First-principles data

monoclinic Cl3 Cs3 O8 S2 Sn2 (C2/m) was studied in r²SCAN, where its elastic constant (C46) equals 2.0 GPa.

Within r²SCAN, tetragonal Hf3 O8 Si1 (I-42m) (remark: elastically unstable) is found to have an elastic constant (C11) of 365 GPa, an elastic constant (C12) of 263 GPa, an elastic constant (C13) of 137 GPa, an elastic constant (C33) of 368 GPa, an elastic constant (C44) of -5.9 GPa and an elastic constant (C66) of 107 GPa.